1. W4AlSe8 (F-43m), (001) surface, 15.2 Å film: r2SCAN+D3(BJ)+SOC (remark: doubtful: it includes the strain energy of another functional's geometry) surface energy 0.62 J/m2
2. Sn2HgBi2 (P4/mbm), (100) surface, 12.9 Å film: MS0 (remark: doubtful: it includes the strain energy of another functional's geometry) surface energy 0.29 J/m2
3. rhombohedral copper nickel germanide Cu2Ni3Ge2 (R-3m, No. 166), (10-11)-oriented surface, 10.1 Å slab: r2SCAN+rVV10 surface energy 2.16 J/m2
4. rhombohedral hafnium titanium vanadium nitride Hf2TiVN4 (R-3m, No. 166), (11-20)-oriented surface, 7.7 Å slab: DFT (PBEsol) surface energy 2.85 J/m2
5. trigonal ordered Ta0.5Nb0.5W2 (P-3m1, No. 164), (11-20)-oriented surface, 9.0 Å slab: r2SCAN+D3(BJ) surface energy 3.66 J/m2
6. rhombohedral gold antimonide Au3Sb2 (R-3m, No. 166), (11-20)-oriented surface, 7.9 Å slab: r2SCAN meta-GGA surface energy 0.71 J/m2
7. monoclinic ordered AlP0.6As0.4 (Cm, No. 8), (010)-oriented surface, 7.8 Å slab: PET-OMat-S (machine-learned potential) surface energy 0.80 J/m2
8. hexagonal calcium silver gold arsenide Ca2AgAuAs2 (P-6m2, No. 187), (11-20)-oriented surface, 6.6 Å slab: r2SCAN meta-GGA surface energy 0.91 J/m2
9. monoclinic Mg6SSe5 (C2/m, No. 12), (010)-oriented surface, 11.5 Å slab: SCAN (remark: doubtful: it includes the strain energy of another functional's geometry) surface energy 0.78 J/m2
10. cubic intermetallic TiIrPdCu (F-43m, No. 216), (110)-oriented surface, 6.4 Å slab: SevenNet-l3i5 (machine-learned potential) surface energy 1.40 J/m2
11. Hf4RhIn (P4/mmm), (110) surface, 4.6 Å film: r2SCAN meta-GGA surface energy 1.77 J/m2
12. cubic intermetallic HfCu2In (Fm-3m, No. 225), (110)-oriented surface, 8.9 Å slab: r2SCAN+SOC (remark: doubtful: it includes the strain energy of another functional's geometry) surface energy 1.57 J/m2
13. Ta3C2 (R-3m), (11-20) surface, 6.2 Å film: HSE06 hybrid DFT (remark: doubtful: it includes the strain energy of another functional's geometry) surface energy 3.84 J/m2
14. tetragonal intermetallic Mg4YPt2 (P4_2/mnm, No. 136), (001)-oriented surface, 6.7 Å slab: r2SCAN meta-GGA surface energy 1.17 J/m2
15. Ag3PTe4 (Pmn21), (110) surface, 11.3 Å film: PET-OMAD-S (machine-learned potential) surface energy 0.09 J/m2
16. tetragonal scandium telluride ScTe4 (P4/mcc, No. 124), (100)-oriented surface, 12.6 Å slab: HISS+SOC (remark: doubtful: it includes the strain energy of another functional's geometry) surface energy 0.09 J/m2